* CdZn4Te5 (space group I-4m2), biaxially strained by +1.5% in the (001) plane: LDA atomic volume 29.2 A^3/atom
* In4Al2As3Sb3 (space group P3m1), [11-20] axis strained uniaxially by -0.8%: PET-OMat-S (machine-learned potential) atomic volume 30.8 A^3/atom
* BePb3S3Se (space group R3m): RPBE atomic volume 31.0 A^3/atom
* K2CoPtF6 (space group P4/mmm): PBEsol atomic volume 14.7 A^3/atom
* HgZnSeTe (space group R3m): Stillinger-Weber (force field) atomic volume 27.7 A^3/atom
* MnZrO3 (space group R3c): MACE-MPA-0 (machine-learned potential) atomic volume 13.1 A^3/atom
* In2TeS (space group Ima2), pressure: 4 GPa: PBEsol atomic volume 24.8 A^3/atom
* Hg3Mg3SeTe5 (space group P3m1): r2SCAN atomic volume 33.4 A^3/atom
* Nb3AlC2 (space group P63/mmc), [0001] axis strained uniaxially by -1%: PBEsol atomic volume 13.1 A^3/atom
* PbSiAs2 (space group R3m), at 1.5 GPa: r²SCAN+D3(BJ) atomic volume 27.2 A^3/atom
* Ga2PAs (space group F-43m): GFN1-xTB (tight binding) atomic volume 23.2 A^3/atom
* RuNbO4 (space group Cmmm): PBE atomic volume 11.5 A^3/atom